interstitial hydrogen in amorphous InGaZnO$_{4}$, realization no. 4 of the 168-atom cell, electron chemical potential at the CBM, atomic reference ½H$_{2}$ by HSE06 (relaxed in HSE06) (remark: a learned potential made the glass; the activation energy is too high, to judge by measurements; the highest saddle's energy is only estimated) => formation energy of the most stable site plus percolation barrier for migration, charge +1 0.43 eV
an O vacancy in amorphous In-Zn oxide (In:Zn = 1:1), mean over samples, Fermi level at the conduction band minimum, against ½O2 by DD-PBE0 (remark: a learned potential made the glass; not checked against measurements) => formation energy of the most stable site plus percolation barrier for migration, charge +2 3.37 eV
interstitial hydrogen in amorphous indium gallium zinc oxide (In:Ga:Zn = 5:1:3), realization no. 6 of the 168-atom cell, electron chemical potential at the CBM, atomic reference ½H$_{2}$ by r2SCAN meta-GGA (remark: a learned potential made the glass; the activation energy is too high, to judge by measurements) => formation energy of the most stable site plus percolation barrier for migration, charge +1 -0.14 eV
oxygen vacancy (V_O) in amorphous indium gallium zinc oxide with In:Ga:Zn = 1:1:2, realization no. 2 of the 162-atom cell, electron chemical potential at the CBM, atomic reference ½O$_{2}$ by HISS (remark: a learned potential made the glass; not checked against measurements; the highest saddle's energy is only estimated) => formation energy of the most stable site plus percolation barrier for migration, charge +2 4.74 eV
interstitial H in amorphous Ga2O3, 180-atom sample no. 3, Fermi level at the conduction band minimum, against ½H2 by HSE06 hybrid DFT (remark: a learned potential made the glass; the activation energy is too high, to judge by measurements) => formation energy of the most stable site plus percolation barrier for migration, charge +1 1.12 eV
H interstitial in amorphous Ga-Zn-O (Ga:Zn = 5:1), realization no. 6 of the 174-atom cell, electron chemical potential at the CBM, atomic reference ½H$_{2}$ by HSE06 hybrid DFT (remark: a learned potential made the glass; the activation energy is too high, to judge by measurements) => formation energy of the most stable site plus percolation barrier for migration, charge +1 1.11 eV
H interstitial in amorphous In-Ga-O (In:Ga = 1:5), realization no. 5 of the 180-atom cell, electron chemical potential at the CBM, atomic reference ½H$_{2}$ by HSE06 hybrid DFT (remark: a learned potential made the glass; the activation energy is too high, to judge by measurements) => formation energy of the most stable site plus percolation barrier for migration, charge +1 0.86 eV
oxygen vacancy in amorphous mixed In–Zn oxide, metal ratio In:Zn = 1:3, realization no. 1 of the 153-atom cell, electron chemical potential at the CBM, atomic reference ½O$_{2}$ by HSE06 hybrid DFT (remark: a learned potential made the glass; not checked against measurements) => formation energy of the most stable site plus percolation barrier for migration, charge +2 3.05 eV
H interstitial in amorphous In-Zn-O (In:Zn = 1:2), realization no. 7 of the 156-atom cell, electron chemical potential at the CBM, atomic reference ½H$_{2}$ by HSE06 (relaxed in HSE06) (remark: a learned potential made the glass; the activation energy is too high, to judge by measurements; a lower path may be missing) => formation energy of the most stable site plus percolation barrier for migration, charge +1 0.09 eV
interstitial hydrogen in amorphous indium tin zinc oxide (In:Sn:Zn = 3:1:2), realization no. 1 of the 145-atom cell, electron chemical potential at the CBM, atomic reference ½H$_{2}$ by HSE06 (relaxed in HSE06) (remark: a learned potential made the glass; the activation energy is too high, to judge by measurements) => formation energy of the most stable site plus percolation barrier for migration, charge +1 -0.06 eV
oxygen vacancy in amorphous mixed Ga–Zn oxide, metal ratio Ga:Zn = 1:2, realization no. 2 of the 156-atom cell, electron chemical potential at the CBM, atomic reference ½O$_{2}$ by HISS (remark: a learned potential made the glass; not checked against measurements; corrected for the glass's own relaxation) => formation energy of the most stable site plus percolation barrier for migration, charge +2 5.46 eV
oxygen vacancy in amorphous mixed Ga–Zn oxide, metal ratio Ga:Zn = 2:1, realization no. 3 of the 168-atom cell, electron chemical potential at the CBM, atomic reference ½O$_{2}$ by DD-PBE0 (remark: a learned potential made the glass; not checked against measurements) => formation energy of the most stable site plus percolation barrier for migration, charge +2 6.15 eV